DFT results

Pd$_2$NiPtGe$_2$ in P$\bar{4}$m2 by DFT (r2SCAN) => N(E) within ~0.2 eV of E$_F$ 0.183 states/eV per atom
Sc$_4$MoIr$_3$ in I4/mmm by PBEsol+SOC => N(E) within ~0.2 eV of E$_F$ 0.962 states/eV per atom, magnitude of the largest atomic orbital magnetic moment 0.067 μ_B